Formula; Symmetry; System; Method; Result
HfZr₂WF₁₂; R-3m; -0.75% uniaxial strain along [1-100]; PET-OMat-S (machine-learned potential); "strain energy -0.252 meV atom⁻¹; uniaxial stress (+ tensile, − compressive) -0.006 GPa"
WMo₅C₆; Amm2; -1.5% uniaxial strain along [001]; MACE-MPA-0 (machine-learned potential); "strain energy 3.379 meV atom⁻¹; uniaxial stress (+ tensile, − compressive) -7.071 GPa"
stannite-type CFTSe; -; +0.5% biaxial strain in the (001) plane; SevenNet-l3i5 (machine-learned potential); "strain energy 0.216 meV atom⁻¹; average in-plane normal stress (+ tensile, − compressive) 0.290 GPa"
CdSbS₂Br; C2/m; +3% uniaxial strain along [100]; PET-MAD-S 1.6 (machine-learned potential); "strain energy 2.667 meV atom⁻¹; uniaxial stress (+ tensile, − compressive) 1.104 GPa"
In3AlP3As; Aem2; -0.5% uniaxial strain along [010]; SevenNet-0 (machine-learned potential); "strain energy 0.144 meV atom⁻¹; uniaxial stress (+ tensile, − compressive) -0.365 GPa"
FePdNi; Imm2; -3% uniaxial strain along [010], other dimensions held; EAM (force field); "strain energy 6.234 meV atom⁻¹; uniaxial stress (+ tensile, − compressive) -5.277 GPa"
In₆WO₁₂; R-3; +1.5% biaxial strain in the (0001) plane; MACE-MPA-0 (machine-learned potential); "strain energy 3.939 meV atom⁻¹; average in-plane normal stress (+ tensile, − compressive) 3.188 GPa"
In₄Ga₂P₃As₃; Cm; +3.6% shear strain between [001] and [010]; r2SCAN meta-GGA; "strain energy 2.494 meV atom⁻¹; shearing stress 0.884 GPa"
cinnabar (HgS); P3221; -3% biaxial strain in the (0001) plane; PET-OMat-S+D3(BJ) (machine-learned potential); "strain energy 5.736 meV atom⁻¹; average in-plane normal stress (+ tensile, − compressive) -1.379 GPa"
Pd₃NiGe₂Si₂; Pm; +1.5% uniaxial strain along [100], other dimensions held; MACE-MPA-0 (machine-learned potential); "strain energy 2.137 meV atom⁻¹; uniaxial stress (+ tensile, − compressive) 3.010 GPa"
RuNiSi2; P21; -3% uniaxial strain along [001]; vdW-DF-cx; "strain energy 9.328 meV atom⁻¹; uniaxial stress (+ tensile, − compressive) -8.394 GPa"
Si2GeO6; C222; +1.6% uniaxial strain along [100], other dimensions held; rigid-ion Morse (force field); "strain energy 2.206 meV atom⁻¹; uniaxial stress (+ tensile, − compressive) 2.951 GPa"